Compound, Case, Functional, Remark, Contribution of the assigned motion to the band [%]
amorphous SiO₂ surface with 4.1 OH groups per nm², "band of the rock of CH2 bonded to C and N (mixed with the rock of CH3 bonded to C; one mode per cell) at the reacting site after the step O-H* + (O)2Hf(NEtMe)2* → (O)3Hf(NEtMe)* + HNEtMe (earlier: Hf(NEtMe)4 binds at O-H and loses NEtMe as HNEtMe, then the grafted group loses NEtMe as HNEtMe to another O-H), 1.5 nm² surface cell", r2SCAN+rVV10, "one small patch, and a learned potential made the glass; the product may have lower forms", 47
β-Si₃N₄(0001) with 6.0 NH₂/nm² and 6.0 NH/nm², "band of the wag of NH2 bonded to Ru and Si (one mode per cell) at the reacting site after the step Ru(dmbd)(CO)3 → Ru(dmbd)(CO)2* + CO (dmbd = 2,3-dimethylbutadiene), 1.5 nm² surface cell", r2SCAN+rVV10, the product may have lower forms, 65
p(2×2) asymmetric-dimer phase of bare Si(100), "band of the skeletal bend at N bonded to two C, Hf and Si (mixed with the skeletal bend at Si bonded to N and three Si; Hf-N stretch of N bonded to two C, Hf and Si; one mode per cell) at the reacting site after the step HfCp(NMe2)3 → Hf(C5H5)(NMe2)2* + NMe2*, 1.2 nm² surface cell", r2SCAN+rVV10, the product may have lower forms, 30